Relaxed structures from a DFT study of the etch step (*Cl)(*O)(*OH)2AlCl2 → the surface without it + AlCl3(g) (AlCl3 leaving; once the site has reacted with 3 HCl) on bare amorphous Al2O3

They can include metastable forms, forms that only their symmetry keeps from distorting, and reference structures, such as a clean host or a free molecule. Many lattices were held, and may come from another functional. Learned potentials proposed many of the starting structures, and made any amorphous part.

A slab (35 Al, 9 H and 57 O atoms), relaxed in r2SCAN+rVV10 with the first 52 atoms held:
101
Lattice="10.3634 0 0 -0.0736 10.699 0 0 0 27.5" pbc="T T F"
H 0.559 4.656 6
H 9.607 0.713 6.199
H 5.632 10.403 6.731
O 0.467 5.129 6.829
O 9.748 10.666 6.761
H 9.216 6.821 7.071
O 5.081 10.394 7.52
H 5.85 3.325 7.611
H 1.074 0.032 7.696
O 8.667 6.339 7.703
O 9.895 2.857 7.856
O 7.309 9.059 7.923
O 7.394 1.112 8.008
O 5.21 2.731 8.013
O 2.407 3.369 8.13
Al 9.449 4.684 8.081
Al 1.776 5.05 8.104
O 2.843 6.349 8.106
Al 8.641 10.293 8.097
O 1.708 0.529 8.281
Al 1.059 2.227 8.485
Al 5.694 1.061 8.626
O 7.882 4.029 8.639
O 9.609 8.793 8.656
Al 8.473 2.212 8.85
Al 5.698 9.097 8.78
Al 8.071 7.672 8.858
O 3.776 9.044 9.201
Al 3.864 3.176 9.336
O 0.419 4.942 9.326
O 9.387 0.712 9.424
Al 3.141 7.388 9.432
O 4.031 1.361 9.509
O 6.329 7.542 9.528
Al 2.936 10.63 9.5
O 5.972 10.427 9.972
Al 6.879 4.149 10.114
O 0.801 2.328 10.245
O 5.134 4.168 10.174
Al 10.305 8.272 10.16
O 1.593 7.613 10.329
O 9.011 7.104 10.36
O 7.605 2.534 10.503
O 2.728 4.054 10.619
Al 0.226 0.58 10.739
O 4.096 6.629 10.674
Al 0.954 4.024 10.781
O 1.936 10.629 10.955
O 7.274 5.504 11.122
Al 5.875 6.843 11.183
O 9.971 9.604 11.252
Al 4.009 4.947 11.604
Al 5.857 10.123 11.671
Al 8.927 6.031 11.789
O 10.17 4.67 11.918
Al 8.089 1.842 11.993
Al 1.826 7.148 12.061
O 9.77 1.4 12.172
O 6.247 8.409 12.161
O 7.258 0.363 12.434
O 0.065 7.281 12.48
O 4.378 10.57 12.55
O 5.225 5.927 12.629
O 4.533 3.443 12.673
O 2.485 5.624 12.655
Al 2.473 10.386 12.727
O 2.492 8.518 12.94
Al 10.112 8.967 12.927
O 2.224 1.509 13.335
O 7.527 2.768 13.457
O 8.569 5.573 13.586
O 0.735 10.288 13.557
Al 0.426 1.346 13.654
Al 10.192 4.799 13.722
O 8.539 9.003 13.745
Al 3.438 2.643 13.845
Al 6.873 8.382 13.833
Al 5.852 3.259 13.85
Al 7.887 10.618 14.037
O 10.315 3.056 14.168
Al 4.87 0.072 14.318
Al 5.112 6.068 14.344
O 4.963 1.818 14.529
Al 2.407 5.427 14.49
O 6.347 9.947 14.604
O 9.065 0.967 14.833
Al 8.731 2.674 14.796
O 0.773 5.626 14.84
O 6.484 7.066 14.815
Al 2.723 8.378 14.755
O 3.108 3.936 14.895
O 6.06 4.657 14.889
O 3.571 6.764 14.9
O 3.455 9.932 14.932
Al 7.649 5.638 15.15
O 1.232 8.248 15.608
O 8.268 3.883 15.933
H 0.943 9.057 16.035
H 9.53 6.577 16.192
O 8.607 6.374 16.392
H 8.848 4.271 16.609
